Calculated properties

gallium arsenide (GaAs), complex of Ga on the As site and an O dopant on an As site, charge 0, spin 1/2, about C1 symmetry, nucleus: Ga with 3 As at 2.44 to 2.49 Å and 1 Ga at 2.50 Å, 2.5 Å from the atom with the most spin by DD-PBE0 on HSE06 geometries (remark: the isotropic part lacks core polarization) => isotropic hyperfine parameter a(⁶⁹Ga) 408 MHz, ⁶⁹Ga anisotropic hyperfine parameter b (A∥ = a + 2b) 52.0 MHz
beta-Ga2O3 (C2/m), N on O's site next to Zn on Ga's site, charge +3, spin 1/2, on the Ga site with 4 O at a mean 1.84 Å and the O site with 3 Ga at a mean 1.91 Å, about Cs symmetry, nucleus: Ga with 6 O at 1.86 to 2.25 Å, 2.62 Å from the atom with the most spin by PBEsol on HSE06 geometries (remark: the isotropic part lacks core polarization) => isotropic hyperfine parameter a(⁶⁹Ga) 55.2 MHz, ⁶⁹Ga anisotropic hyperfine parameter b (A∥ = a + 2b) 3.06 MHz
gallium nitride (GaN), complex of a Mn dopant on a Ga site and a Sc dopant on a Ga site, charge +1, spin 3/2, about Cs symmetry, nucleus: Ga with 4 N at 1.93 to 1.97 Å, 3.19 Å from the atom with the most spin, mean of 2 alike by PBEsol on HSE06 geometries (remark: the isotropic part lacks core polarization) => isotropic hyperfine parameter a(⁶⁹Ga) 33.5 MHz, ⁶⁹Ga anisotropic hyperfine parameter b (A∥ = a + 2b) 2.26 MHz
monoclinic zirconia, complex of a Ga dopant on a Zr site and a La dopant on a Zr site, charge -1, spin 1/2, about C1 symmetry, nucleus: Ga with 5 O at 1.91 to 2.05 Å, part of the defect, 2.89 Å from the atom with the most spin by PBEsol on HSE06 geometries (remark: this charge is never the stable one; the isotropic part lacks core polarization) => isotropic hyperfine parameter a(⁶⁹Ga) -36.2 MHz, ⁶⁹Ga anisotropic hyperfine parameter b (A∥ = a + 2b) 0.49 MHz
zinc-blende GaP (F-43m), Zn on Ga's site next to interstitial H, charge -1, spin 1/2, about Cs symmetry, nucleus: Ga with 4 P at 2.36 Å, 3.89 Å from the atom with the most spin by PBEsol on HSE06 geometries (remark: this charge is never the stable one; the isotropic part lacks core polarization) => isotropic hyperfine parameter a(⁶⁹Ga) 97.3 MHz, ⁶⁹Ga anisotropic hyperfine parameter b (A∥ = a + 2b) 3.94 MHz